{"compound": "ZnTe", "system": "zinc–tellurium divacancy", "method": "r²SCAN", "metastable (-/0) charge transition level above the VBM [eV]": 1.78, "metastable (2-/-) charge transition level above the VBM [eV]": 0.75}
{"compound": "monoclinic HfO2", "space_group": "P21/c", "system": "Mg on Hf's site next to N on O's site", "method": "HSE", "remark": "the host may rearrange around Mg_Hf–N_O(+5); Mg_Hf–N_O(+5) may not be converged", "metastable (4+/5+) charge transition level above the VBM [eV]": 0.83, "metastable (4+/5+) charge transition level below the CBM [eV]": 4.86}
{"compound": "GaSb", "system": "Sb vacancy defect", "method": "r²SCAN", "remark": "v_Sb(-1) can rearrange into a lower defect; v_Sb can rearrange into a lower defect", "metastable (-/0) charge transition level above the VBM [eV]": 0.12}
{"compound": "α-Al2O3", "space_group": "R-3c", "system": "Cl on O's site next to F on O's site", "method": "HSE", "metastable (2-/-) charge transition level above the VBM [eV]": 7.41, "metastable (2-/-) charge transition level below the CBM [eV]": 0.70}
{"compound": "hexagonal La2O3", "space_group": "P-3m1, #164", "system": "substitutional C impurity at the O site", "method": "HSE", "metastable (0/+) charge transition level above the VBM [eV]": 2.99, "metastable (0/+) charge transition level below the CBM [eV]": 2.32}
{"compound": "rutile SnO2", "system": "substitutional C impurity at the O site", "method": "r²SCAN", "remark": "C_O(+4) may not be converged; the host may rearrange around C_O(+4)", "metastable (4+/5+) charge transition level above the VBM [eV]": 0.00, "metastable (3+/4+) charge transition level above the VBM [eV]": 1.01}
{"compound": "MgO", "system": "substitutional B impurity at the Mg site adjacent to a substitutional Al impurity at the Mg site", "method": "HSE", "remark": "Al_Mg–B_Mg(-3) can rearrange into a lower defect; Al_Mg–B_Mg(-3) has rearranged away from the named sites; the host may rearrange around Al_Mg–B_Mg(-3); some electrons of Al_Mg–B_Mg(-3) may be the host's own; Al_Mg–B_Mg can rearrange into a lower defect", "metastable (3-/2-) charge transition level above the VBM [eV]": 6.29, "metastable (3-/2-) charge transition level below the CBM [eV]": 0.25}
{"compound": "alpha-quartz GeO2", "space_group": "P3121", "system": "interstitial H", "method": "r²SCAN", "remark": "the host may rearrange around H_i(-1)", "metastable (-/0) charge transition level above the VBM [eV]": 3.52}